Computed values

Task: estimate the r²SCAN result for Sr2PrSbO6 (P21/c).
Answer: electric field gradient Vzz at Sr -5.21 ×10²¹ V/m², strontium electric field gradient (EFG) asymmetry parameter 0.11, magnitude of e²qQ/h at the Sr site 38.4 MHz, highest zero-field quadrupole resonance frequency of the Sr nuclei 6.40 MHz, electric field gradient Vzz at Sb 1.29 ×10²¹ V/m² and antimony electric field gradient (EFG) asymmetry parameter 0.98

Task: estimate the r²SCAN+rVV10 result for KCdPS4 (P21/m, monoclinic).
Answer: electric field gradient Vzz at P 0.32 ×10²¹ V/m² and phosphorus electric field gradient (EFG) asymmetry parameter 0.62